Calculated properties

The sodium–hafnium complex (Na_i–Hf_Si) in alpha-quartz SiO2 (charge 0, spin 1/2, about C1 symmetry, nucleus: O with 1 Si at 1.59 Å, 1 Hf at 2.03 Å and 1 Na at 2.25 Å, 2.03 Å from the atom with the most spin) was studied in DD-PBE0 on HSE06 geometries (remark: this charge is never the stable one), where its isotropic ¹⁷O hyperfine coupling a equals -15.4 MHz, its axial ¹⁷O hyperfine coupling b (A∥ = a + 2b) equals -3.82 MHz, its quadrupole coupling eQVzz/h of ¹⁷O equals -2.95 MHz and its net spin on the atom (in its Voronoi cell) equals 0.068 electrons.